First-principles data

Formula & Space group & Case & Method & Remark & Result & experiment \\
\hline
intermetallic LaFe & #166 & - & DFT-HSE06 & doubtful: it includes the strain energy of another functional's geometry & formation energy per atom 0.42 eV atom⁻¹ & - \\
(0 1 0) Rb$_2$Au$_2$SeTe surface & #38 & 7.0 Å film & DFT-r2SCAN & doubtful: the cells may differ in a second way, such as a distortion that only some of them made, so their differences needn't come from the stated change & ionization potential (IP) 4.62 eV & - \\
Sr$_3$As$_2$ (strontium arsenide) & #71 & (1 0 0) facet, 6.8 Å film & DFT-HSE06 & doubtful & workfunction 3.18 eV & - \\
intermetallic TiTa$_2$Ru$_4$Al & - & slab cut parallel to the (110) plane, about 9 Å thick, with Ir for the outermost Al & HISS & - & computed VBM–CBM gap 0.00 eV & - \\
Mg$_2$Sn$_3$GeO$_6$ & #8 & - & DFT-r2SCAN & - & volume per atom 16.5 Å³/atom & - \\
intermetallic PdCu$_5$ & #65 & Cd dopant on a Cu site (Cd$_\text{Cu}$) (site 1 of 3), 1 in 30 & DFT-r2SCAN & - & lattice parameter along the a axis 3.729 angstrom; b lattice parameter 10.73 angstrom; c 3.684 angstrom; average bond length at the dopant site (12 nearest neighbors) 2.673 angstrom; per-atom volume change ΔV/V$_0$ 1.841 % & - \\
Fe$_2$PdAl$_2$B$_2$ (iron palladium aluminum boride) & #65 & (1 0 0) facet, 4.3 Å film & DFT-r2SCAN & - & workfunction 4.49 eV & - \\
Pb$_5$CdSe$_6$ (lead cadmium selenide) & #12 & - & MACE-MPA-0 (machine-learned potential) & - & formation energy per atom -0.55 eV atom⁻¹ & - \\
Tl$_4$ZrS$_4$ (thallium zirconium sulfide) & #12 & Zn dopant on a Tl site (Zn$_\text{Tl}$) (4-fold site), 1 in 12 & rVV10 & - & computed E$_{LUMO}$ − E$_{HOMO}$ 0.000 eV & - \\
α-TiAu & - & - & MS1 & - & near-Fermi-level density of states (DOS, window half-width ≈ 0.4 eV) 0.540 states/eV per atom & - \\
YHfSb (yttrium hafnium antimonide) & - & slab cut parallel to the (100) plane, about 8 Å thick (on the ordered crystal's own axes), with Gd for the outermost Y & DFT-HSE06 & - & near-Fermi-level density of states (DOS, window half-width ≈ 0.2 eV) 0.508 states/eV per atom; spin polarisation near the Fermi level 16.94 %; max. atomic spin moment m$_s$ 7.415 μB & - \\
Ti3Cu3O & Fd-3m & Ag substituting for Ti, 1 in 12 & DFT-PBEsol & - & substitution energy 1.66 eV & - \\
Ba$_3$RuCu$_2$O$_9$ (barium ruthenium copper oxide) & #164 & neutral O vacancy defect (Vac$_\text{O}$) (next to 2 Cu), 30-atom cell, from the pure elements & DFT-HSE06 & doubtful: it includes the strain energy of another functional's geometry & defect formation energy -1.94 eV & - \\
BaPd6Sb4 & P-6m2 & Sn substituting for Sb (9-fold site), 1 in 12 & DFT-PBEsol & - & near-Fermi-level density of states (DOS, window half-width ≈ 0.4 eV) 0.481 states/eV per atom & - \\
tetragonal BaMoO$_4$ & - & - & GW (G₀W₀@r2SCAN) & - & computed largest energy gap near the Fermi level 6.410 eV; computed E$_{LUMO}$ − E$_{HOMO}$ 6.410 eV & optical gap 4.47 eV (scheelite, powder, ball-milled 30 min at 850 rpm, crystallite size 27 nm, UV-Vis absorption) \\
ZrAg5 & C2/m & (100) surface, 13.1 Å film & DFT-r2SCAN & - & surface energy σ 1.21 J m-2 & - \\
BaAg5Zn2 & Immm & (100) surface, 10.4 Å film & r2SCAN+rVV10 & doubtful: it includes the strain energy of another functional's geometry & surface energy σ 0.85 J m-2 & - \\
intermetallic Ir$_2$AuZn$_3$ & #123 & In dopant on a Zn site (In$_\text{Zn}$) (next to 4 Au, 4 Ir and 6 Zn), 1 in 12 & optB88-vdW & - & near-Fermi-level density of states (DOS, window half-width ≈ 0.4 eV) 0.300 states/eV per atom & - \\
InAl$_2$BP$_4$ & #160 & neutral P on the Al site (P$_\text{Al}$) (site 1 of 2), 32-atom cell, from the pure elements & DFT-PBEsol & - & defect formation energy 2.55 eV & - \\
ZrPt$_2$Si$_2$ (zirconium platinum silicide) & #129 & (1 0 0) facet, 3.9 Å film & DFT-PBEsol & doubtful & near-Fermi-level density of states (DOS, window half-width ≈ 0.2 eV) 0.698 states/eV per atom & - \\
Cd$_2$SnGeAs$_4$ & #121 & - & DFT-PBEsol & - & volume per atom 26.5 Å³/atom & - \\
(1 0 0) BaBF$_5$ surface & #31 & 9.9 Å film & r2SCAN+SOC & doubtful: it includes the strain energy of another functional's geometry & surface energy σ 0.38 J m-2 & - \\
ZrPd2O6 & P-31m & (11-20) surface, 7.6 Å film & AM05 & - & ionization potential (IP) 6.24 eV & - \\
ε-InSe & #187 & ultrathin sheet, 3 layers & optB88-vdW & - & hole eff. mass (directional harmonic avg.) 2.172 m₀ & - \\
HfTi3O8 & Immm & F substituting for O (site 2 of 3), 1 in 32 & DFT-HSE06 & - & computed largest energy gap near the Fermi level 2.513 eV; computed E$_{LUMO}$ − E$_{HOMO}$ 1.081 eV; total magnetization of the cell 1 μB; max. atomic spin moment m$_s$ 0.364 μB & - \\
intermetallic TaNbWRu & #216 & - & DFT-r2SCAN & doubtful & near-Fermi-level density of states (DOS, window half-width ≈ 0.2 eV) 0.397 states/eV per atom & - \\
GaAlBAs$_2$P & #5 & - & DFT (LDA) & - & computed VBM–CBM gap 0.54 eV & - \\
Pb$_5$S$_3$Se$_2$ & #139 & - & MACE-MPA-0 (machine-learned potential) & without LO-TO splitting & highest optical phonon frequency at Γ 239 cm-1 & - \\
In$_2$Ga$_2$PAs$_3$ & #5 & neutral As vacancy defect (Vac$_\text{As}$) (site 1 of 2), 32-atom cell, from the pure elements & DFT-r2SCAN & - & defect formation energy 3.01 eV & - \\
Ba$_3$Mg$_2$Cu$_2$Sb$_4$ (barium magnesium copper antimonide) & #164 & P dopant on a Sb site (P$_\text{Sb}$) (4-fold site), 1 in 16 & MACE-MPA-0 (machine-learned potential) & - & substitution energy -0.30 eV & - \\
(1 0 0) intermetallic Cr$_5$Mn surface & #12 & 12.6 Å film & DFT-PBEsol & doubtful & workfunction 3.88 eV & - \\
intermetallic VCo$_4$Ga$_3$ & - & slab cut parallel to the (100) plane, about 8 Å thick ({110} on the underlying cubic axes), with Ir for the outermost Co & DFT-PBEsol & - & avg. NN distance r$_{NN}$ 2.442 angstrom; vertical distance between the top and bottom atoms 7.289 angstrom; distance from a substituent to the closest unsubstituted atom of the slab 2.466 angstrom & - \\